DFT results

We ran r2SCAN on the point defect N_O in trigonal Sc9In3O2 [P-3m1] (1 in 4) and found that its electronic density of states near the Fermi level (within about 0.4 eV) is 0.866 states/eV per atom.

We ran HSE06 on Sb substituting for Si in LaCu2GeSi [I4mm] (1 in 5) and found that its energy of substitution is -0.2 eV.